DFT results

organosilicate glass (SiCOH) in porous form (methyl:Si = 2:3, cell formula Si<sub>27</sub>C<sub>18</sub>O<sub>45</sub>H<sub>54</sub>), reaction Si-CH3 + H2 → Si-H + CH4 of one molecule with one Si-CH3 bond, unreacted molecule beside one 1.84 Å bond chosen for a low-energy saddle point, where the attacked Si has 3 O and 1 C neighbours and the leaving C has 3 H and 1 Si, its other bonds lying at 110°, 111° and 111° to this one by r²SCAN+rVV10 (remark: the glass is a bond-switching model) => Si–C distance (attacked atom to leaving atom) 1.84 Å, r(Si_attacked–H_mol) for the molecule's attacking atom 5.91 Å, r(attacking H···transferred H) 0.74 Å, distance between the leaving C and the transferred H 5.22 Å
C11b-WSi<sub>2</sub> (312) twin by LAK + Landauer transport (remark: the same calculation in r2SCAN missed its lab check on pure metals' clean boundaries; sensitive to the cell, as the crystal has few channels) => specific resistance (resistance × area) 5.12 fΩ m², mean electron reflectivity 40.9 %, Landauer conductance per unit area 0.07995 ×10¹⁵ S/m²
Al<sub>2</sub>Cu (#140), Cu-on-Al antisite defect by r²SCAN + dilute-defect thermodynamics (remark: not checked against measurements) => effective defect formation energy in the stoichiometric compound at low temperature 0.67 eV
3R-MoS2 (R3m), interstitial Cr by r²SCAN+rVV10 with HSE06 band edges (remark: a lower state may be missing; less sure for a partly filled d or f shell) => (0/+) level relative to the valence band maximum 1.41 eV, (0/+) level's depth below the conduction band minimum 0.02 eV